Simulation summary

HSE gives substitutional N on the O site near the interface of SiO2 on the polar faces of GaN (1.2 Å into amorphous SiO2 from interface 2 (N face, (000-1), of GaN), site bonded to 2 Si) (remark: one site in one model; a metastable level; this method missed its lab check) an optical (vertical) defect level for charge 0 → -1, referenced to the valence band edge of GaN of 2.48 eV, an E(q = -1, geometry of q = 0) − E(q = -1, relaxed geometry) of 0.76 eV, an optical (vertical) defect level for charge -1 → 0, referenced to the valence band edge of GaN of 0.99 eV, an E(q = 0, geometry of q = -1) − E(q = 0, relaxed geometry) of 0.72 eV and a mass-weighted distortion ΔQ (0/-1) of 2.0 amu^½ Å.

HSE gives an O interstitial near where HfO2 meets the (0001) face of GaN (1.0 Å into the amorphous HfO2 from interface 1, the Ga face, (0001), of GaN against HfO2, bonded to 2 Ga + 1 N at charge +2, bonded to 1 Ga + 2 Hf at charge -2) (remark: one site in one model; a metastable level; its depth differs with its charge; this method missed its lab check; includes rebonding) an optical (vertical) defect level for charge +2 → +1, referenced to the valence band edge of GaN of 1.59 eV, an E(q = +1, geometry of q = +2) − E(q = +1, relaxed geometry) of 0.93 eV and a mass-weighted distortion ΔQ (+2/+1) of 18.0 amu^½ Å.

HSE predicts that near-interface Ga vacancy in a pseudomorphic Al0.25Ga0.75N/GaN(0001) heterostructure (Ga-polar (0001) GaN/Al0.25Ga0.75N interface 1, 1.6 Å into the Al0.25Ga0.75N, site with 4 N bonds) (remark: one site in one model; a metastable level; the defect moves or rebonds away from this site; this method missed its lab check; includes rebonding) has an optical (vertical) defect level for charge +3 → +2, referenced to the valence band edge of GaN of 2.05 eV, an E(q = +2, geometry of q = +3) − E(q = +2, relaxed geometry) of 1.05 eV, an optical (vertical) defect level for charge +2 → +3, referenced to the valence band edge of GaN of -0.11 eV, an E(q = +3, geometry of q = +2) − E(q = +3, relaxed geometry) of 1.11 eV and a mass-weighted distortion ΔQ (+3/+2) of 4.2 amu^½ Å.

HSE gives a Ga vacancy near the GaN(0001)/Al2SiO5 interface (0.8 Å deep in GaN from interface 1, the Ga-polar (0001) face of GaN in contact with Al2SiO5, coordinated by 3 N and 1 O) (remark: one site in one model; a metastable level; the defect moves or rebonds away from this site; includes a wider rearrangement of the stack; not converged with the cell's size; this method missed its lab check; includes rebonding) an optical (vertical) defect level for charge +3 → +2, referenced to the valence band edge of GaN of 2.98 eV, an E(q = +2, geometry of q = +3) − E(q = +2, relaxed geometry) of 1.50 eV, an optical (vertical) defect level for charge +2 → +3, referenced to the valence band edge of GaN of 0.12 eV, an E(q = +3, geometry of q = +2) − E(q = +3, relaxed geometry) of 1.37 eV and a mass-weighted distortion ΔQ (+3/+2) of 5.0 amu^½ Å.